First-principles data

Compound, Space group, Case, Theory, Remark, Result
BaS₂Se₂Sr₅Te₂, Pm, -, GLLB-SC, -, calculated energy gap 3.72 eV
Mg2Cu3Zn, P63/mmc, "Li substituting for Zn, 1 in 6", DFT (r2SCAN), -, substitution energy E_sub 0.50 eV
LiRh4ZnGa2, P4/mmm, -, DFT (r2SCAN), -, D(E) averaged from about 0.4 eV below to about 0.4 eV above EF 0.451 states/eV per atom
fcc Pt, -, "(311) slab, film thickness 7.1 Å", DFT-PBEsol, -, D(E) averaged from about 0.2 eV below to about 0.2 eV above EF 1.722 states/eV per atom
Ag6ZrSnSe8, Amm2, -, DFT-PBEsol, -, atomic volume 26.3 A^3/atom
Pd₂PtSe₂Te₄, Cm, -, LAK, "doubtful: the average over energy may be far from the value at the Fermi level itself, and can even change the other way", D(E) averaged from about 0.4 eV below to about 0.4 eV above EF 0.357 states/eV per atom
HfIn₂Pd, P4/mmm, "neutral Hf self-interstitial (Hfᵢ), 32 atoms/cell", DFT (r2SCAN), -, largest host-atom relaxation distance 3.130 Å
In₂Sn, C2/m, "(100) slab, film thickness 10.0 Å", DFT (LDA), doubtful, D(E) averaged from about 0.2 eV below to about 0.2 eV above EF 0.460 states/eV per atom
Sn₂SrTe₃, P-3m1, "(11-20) slab, film thickness 4.5 Å", DFT-PBEsol, -, electron affinity 2.93 eV
Br₆Cs₂W, Fm-3m, "(110) slab, film thickness 11.2 Å", r2SCAN+rVV10, -, vacuum work function 4.48 eV
AgAuCaSr, F-43m, "(110) slab, film thickness 7.9 Å", HISS, -, D(E) averaged from about 0.2 eV below to about 0.2 eV above EF 0.570 states/eV per atom
Li₁₄N₆O₃P₂, P-3, "neutral N vacancy defect (v_N), 25-atom simulation cell, with respect to the elemental phases", DFT (r2SCAN), -, formation energy E_f 4.71 eV
Ba2HfSe4, I4/mmm, "(100) surface, 10.2 Å film", DFT-PBEsol, -, calculated energy gap 1.14 eV
B₂Ti₃, P4/mbm, "substitutional vanadium impurity at the Ti site (12-fold site), substitution level 1/18", DFT (r2SCAN), -, unit-cell edge length a 6.018 Å; length of lattice vector c 3.211 Å; average distance from the impurity site to the 12 nearest atoms 2.616 Å; volume change per atom -0.958 %
Cd₄HgSeTe₄, Cm, "(010) slab, film thickness 9.1 Å", hybrid DFT (HSE06), -, ionization energy 5.77 eV
As₂CsO₈Ta, C2/m, -, DFT-PBEsol, doubtful: two programs disagree under PBEsol, directionally averaged hole effective mass (harmonic mean) 4.494 mₑ
NbS₁₁SeTa₃, Pm, -, r2SCAN+D3(BJ), -, mean bond length at the Ta site for 8-fold coordination 2.552 Å; mean bond length at the Nb site for 8-fold coordination 2.522 Å
MnFe2B, I-4, -, hybrid DFT (HSE06), -, calculated energy gap 0.00 eV
O₄TaV, I4₁md, "substitutional Zr impurity at the Ta site (Zr_Ta), substitution level 1/6", r2SCAN+rVV10, -, total spin moment ms of the cell 11 Bohr magnetons; max. atomic spin moment ms 1.626 Bohr magnetons
Cu3Au-type MnPt₃, -, "(311) slab, film thickness 3.5 Å", DFT (LDA), -, net spin moment 1.10 μ_B/atom
CoRu₂, P-3m1, "(0001) slab, film thickness 6.3 Å", DFT-PBEsol, -, surface formation energy 2.67 J m⁻²
IrMnPt₂, P4/mmm, "neutral Mn on the Ir site (Mn_Ir), 32 atoms/cell", OFR2, "doubtful: the run may have ended in a false, metastable or unconverged electronic or spin state", total spin moment ms of the cell 4.122 Bohr magnetons
Ba₅Ga₅Si, P-6m2, "substitutional Sn impurity at the Si site (Sn_Si), substitution level 1/4", DFT (r2SCAN), -, substitution energy E_sub -1.15 eV
Ag₃Au₂, Immm, "(010) slab, film thickness 4.1 Å", DFT (r2SCAN), -, calculated energy gap 0.00 eV